At the ωB97X-D3(BJ) level, gaseous Co(tmeda) (name: (tetramethylethylenediamine)cobalt) (remark: a ground state's spin is unsure) shows a shortest center-to-ligand Co-N distance of 2.222 Å, a longest Co–N distance from the central atom to a ligand of 2.235 Å and a N–Co–N valence angle of 81 °.